Simulation summary

[DFT (PBEsol)] ordered Hf0.8Ti0.2N [I4/mmm]: DOS within ~0.2 eV of E_F = 0.340 states/eV per atom
[DFT (PBEsol)] EuSrVO4 [I4mm], +2% uniaxial strain along [100], other dimensions held: mean nearest-neighbour (NN) spacing = 2.075 Å, shortest V–X distance (X in the first shell) = 1.891 Å, longest center-to-vertex distance in the V coordination polyhedron = 2.035 Å
[DFT-LDA] ordered GeS0.5Se1.5, 2D slab: DOS within ~0.2 eV of E_F = 0.287 states/eV per atom
[r2SCAN meta-GGA] TiSi2O6 [C222], -1.5% biaxial strain in the (001) plane (remark: doubtful): average electron effective mass = 3.79 m_0